DFT results

Calculations on IF5 (Cmc21) (+3% biaxial strain in the (001) plane) with HSE06+D3 yield a theoretical band gap of 6.57 eV.